Simulation summary

Task: estimate the transition-state theory on RPBE//r2SCAN+rVV10 result for the reaction SiCl3CH3(g) → SiCl2CH3* + Cl* (dissociative adsorption) at two neighbouring top atoms (bare C and bare C) on 4H-SiC(000-1) with H on all other sites (periodic surface cell, 0.98 nm²) (remark: r2SCAN+rVV10 missed its lab check on barriers; a spin crossing wasn't calculated).
Answer: log10 of the reaction rate per free site in s⁻¹ from the gas at 1 Torr and 1100 °C -4.6, log10 of the reaction rate per free site in s⁻¹ from the gas at 1 Torr and 1350 °C -3.6 and log10 of the reaction rate per free site in s⁻¹ from the gas at 1 Torr and 1600 °C -2.8